crystal & system & method & remark & Co 2p3/2 relative binding energy (substrate line set to zero) [eV] \\
\hline
bare Co(0001) & surface Co atom (bonded to 9 Co, and to Cl and W of the adsorbate; 0.1 Å above the adsorbate-free surface's top heavy atom; one of 4 alike) beside reacted WCl6 (split into Cl4W (on Co) and 2 × Cl (on Co)), coverage 1.19 per nm² & RPBE ΔSCF on r²SCAN+rVV10 geometries & its lab check passed, but had no case like this; other products may be lower; about the mean of a spin-split line & -0.21 \\